According to r2SCAN, V–vacancy pair on the Al sublattice in tetragonal Al₃V (I4/mmm, #139) (D022 structure) (remark: this method missed its lab check on diffusion in compounds; uses lower magnetic states in which it wasn't relaxed) has an effective defect formation energy in the stoichiometric compound at 300 °C of 3.07 eV. According to r2SCAN, the Si adatom on CrB-structured CaSi(001) with mixed Ca–Si termination (ideal cut) (remark: not checked against measurements; uses lower magnetic states in which it wasn't relaxed; this ideal face wouldn't be stable in equilibrium) has a 300 °C effective formation energy referred to the bulk crystal at stoichiometry of 0.22 eV. According to PBEsol, atomic Al(ads) on the Al-terminated (111) plane of CsCl-type NiAl (ideal cut, lowest-energy termination) (remark: not checked against measurements; this ideal face wouldn't be stable in equilibrium) has a 300 °C effective formation energy referred to the bulk crystal at stoichiometry of 0.50 eV. At the RPBE level, the Ni vacancy on Ni-terminated δ-Ni2Si(100) (ideal cut, lowest-energy termination) (remark: not checked against measurements) shows a 300 °C effective formation energy referred to the bulk crystal at stoichiometry of 0.16 eV.